- Sn8Te7S [R3m]: r²SCAN+rVV10 formation energy per atom -0.3 eV/atom
- BeGa2Te4 [I-4]: r²SCANh calculated bandgap 1.7 eV
- HfVO4 [P2/c], temperature: 300: Boltzmann equation in the hybrid HSE06 (remark: without scattering by spins) average lattice thermal conductivity at 300 K (HSE06) 8.18 W m⁻¹ K⁻¹, HSE06-BTE phonon thermal conductivity at 300 K, minimised over all directions 6.04 W m⁻¹ K⁻¹, ratio of maximum to minimum directional lattice thermal conductivity at 300 K from the Boltzmann transport equation with HSE06 1.58
- BaSn3S4 [Pm]: r2SCAN density 4.77 g/cm³, formation energy ΔE_cp relative to the most competing phases 43 meV/atom, cohesive energy per atom 3.91 eV/atom
- Ir2ZrIn [R-3m]: r2SCAN total magnetic moment per atom 0.2 μB per atom
- MgZrN2 [P3m1]: r2SCAN formation energy per atom -1.5 eV/atom
- Ca2HfO4 [Pbca]: r2SCAN density 5.57 g/cm³, formation energy ΔE_cp relative to the most competing phases 37 meV/atom, cohesive energy per atom 6.62 eV/atom
- TiGeO3 [R-3]: r²SCAN+U+rVV10 cell volume per atom 14 Å3/atom
- TaMnP [Pnma]: r2SCAN cell volume per atom 13 Å3/atom
- Th2NiC2 [I4/mmm]: anisotropic Eliashberg theory in PBEsol critical temperature within the anisotropic Migdal–Eliashberg formalism 0.0 K
- MgZnTeSe [R3m]: phonons at Γ and the response to a field (r²SCAN) static dielectric constant used in AMSET 8.5, effective polar-mode energy E_po 32 meV
- α-germanium: r2SCAN ion-clamped dielectric constant (r²SCAN) 17.52; vs expt.: electronic permittivity = 16 (diamond, 298 K)
- Sr2CoAl8 [P4/mmm]: r2SCAN B_0 64 GPa
- Ba3CrO6 [Cmc21]: r2SCAN (remark: without LO-TO splitting) top zone-centre optical mode 915 cm⁻¹
- CrBr3 [P63/mcm]: r²SCAN+U+rVV10 total magnetic moment per atom 0.0 μB per atom; vs expt.: CrBr3 (vacancy-ordered CdI2 type): saturation moment per atom = 0.75 μB
- LaMg2Ni9 [R-3m], (01-15) surface plane: r2SCAN work function φ 3.7 eV